Computed values

rhombohedral AgScRb2F6 (space group R-3), neutral Sc-on-Ag antisite (Sc(Ag)), 40-atom cell by r2SCAN → average nearest-neighbor outward relaxation at the defect site -0.178 Å, largest displacement of a host atom 0.300 Å
orthorhombic ordered Hf0.5Ti0.5WO4 (space group Imm2), neutral vacancy on the W sublattice (V(W)) (site 1 of 2), 36-atom cell by r2SCAN → average nearest-neighbor outward relaxation at the defect site 0.222 Å, largest displacement of a host atom 0.260 Å
rhombohedral TlCsO2 (space group R-3m), neutral vacancy on the Cs sublattice (V(Cs)), 28-atom cell by r2SCAN → average nearest-neighbor outward relaxation at the defect site 0.056 Å, largest displacement of a host atom 0.105 Å
MgHf3N4 (space group Pm-3m), neutral N vacancy (next to 4 Hf and 2 Mg), 32-atom cell by r2SCAN → average nearest-neighbor outward relaxation at the defect site 0.061 Å, largest displacement of a host atom 0.091 Å
ilmenite-type MnNaCl3, neutral vacancy on the Mn sublattice (V(Mn)), 30-atom cell by r2SCAN → average nearest-neighbor outward relaxation at the defect site 0.119 Å, largest displacement of a host atom 0.327 Å
hexagonal Co2ScC (space group P6222), neutral vacancy on the Co sublattice (V(Co)), 36-atom cell by r2SCAN → average nearest-neighbor outward relaxation at the defect site 0.142 Å, largest displacement of a host atom 0.205 Å
trigonal ordered Al0.5Ga0.5N (space group P3m1), neutral vacancy on the Ga sublattice (V(Ga)) (site 2 of 2), 32-atom cell by r2SCAN → average nearest-neighbor outward relaxation at the defect site 0.171 Å, largest displacement of a host atom 0.195 Å
D03 AlV3, neutral vacancy on the Al sublattice (v(Al)), 32-atom cell by r2SCAN → average nearest-neighbor outward relaxation at the defect site -0.253 Å, largest displacement of a host atom 0.253 Å
tetragonal Zn4Pt2Rh (space group I4/mmm), neutral vacancy on the Zn sublattice (V(Zn)), 28-atom cell by r2SCAN → average nearest-neighbor outward relaxation at the defect site -0.034 Å, largest displacement of a host atom 0.063 Å
TlPS3 (space group Immm), neutral S vacancy (2-fold site), 40-atom cell by HSE06 → average nearest-neighbor outward relaxation at the defect site -0.090 Å, largest displacement of a host atom 0.513 Å
tetragonal Cu2CaSiS4 (space group I-42m), neutral vacancy on the Ca sublattice (V(Ca)), 32-atom cell by r2SCAN → average nearest-neighbor outward relaxation at the defect site -0.113 Å, largest displacement of a host atom 0.118 Å
Pt5SSe8Te (space group P3m1), neutral Pt vacancy (site 5 of 5), 45-atom cell by r2SCAN+D3(BJ) → average nearest-neighbor outward relaxation at the defect site 0.010 Å, largest displacement of a host atom 0.250 Å
cubic Ti3TaC4 (space group Pm-3m), neutral vacancy on the Ta sublattice (V(Ta)), 32-atom cell by r2SCAN → average nearest-neighbor outward relaxation at the defect site 0.051 Å, largest displacement of a host atom 0.051 Å
tetragonal Ag4LaMg5 (space group P4/mmm), neutral Ag-on-Mg antisite (Ag(Mg)) (site 2 of 3), 40-atom cell by r2SCAN → average nearest-neighbor outward relaxation at the defect site -0.036 Å, largest displacement of a host atom 0.144 Å
cubic PdTa3 (space group Pm-3n), neutral Pd-on-Ta antisite (Pd(Ta)), 32-atom cell by r2SCAN → average nearest-neighbor outward relaxation at the defect site 0.000 Å, largest displacement of a host atom 0.060 Å
CaLaSe2 (space group I41/amd), neutral Se vacancy, 32-atom cell by r2SCAN → average nearest-neighbor outward relaxation at the defect site -0.009 Å, largest displacement of a host atom 0.040 Å
orthorhombic Al3GaN3P (space group Amm2), neutral vacancy on the P sublattice (V(P)), 64-atom cell by r2SCAN → average nearest-neighbor outward relaxation at the defect site -0.260 Å, largest displacement of a host atom 0.419 Å
tetragonal Ir6CrTi (space group P4/mmm), neutral vacancy on the Cr sublattice (V(Cr)), 32-atom cell by r2SCAN → average nearest-neighbor outward relaxation at the defect site -0.004 Å, largest displacement of a host atom 0.035 Å
Ti4CuAl5 (space group P3m1), neutral Al vacancy (site 5 of 5), 40-atom cell by r2SCAN → average nearest-neighbor outward relaxation at the defect site 0.022 Å, largest displacement of a host atom 0.068 Å
orthorhombic Nb2TiGe6 (space group C222), neutral vacancy on the Nb sublattice (V(Nb)), 36-atom cell by r2SCAN → average nearest-neighbor outward relaxation at the defect site -0.058 Å, largest displacement of a host atom 0.149 Å
kieserite-type H2NiSeO5, neutral vacancy on the H sublattice (V(H)), 36-atom cell by r2SCAN → average nearest-neighbor outward relaxation at the defect site 0.184 Å, largest displacement of a host atom 0.268 Å
tetragonal Zr3SiO8 (space group I-42m), neutral vacancy on the Zr sublattice (V(Zr)) (4-fold site), 24-atom cell by r2SCAN → average nearest-neighbor outward relaxation at the defect site -0.032 Å, largest displacement of a host atom 0.317 Å
orthorhombic PtRh2V (space group Ama2), neutral vacancy on the Rh sublattice (v(Rh)) (next to 2 Pt, 6 Rh and 4 V), 32-atom cell by r2SCAN → average nearest-neighbor outward relaxation at the defect site -0.042 Å, largest displacement of a host atom 0.084 Å
Ga6Al2P5Sb3 (space group R3m), neutral Ga-on-Al antisite (site 2 of 2), 48-atom cell by r2SCAN → average nearest-neighbor outward relaxation at the defect site -0.008 Å, largest displacement of a host atom 0.027 Å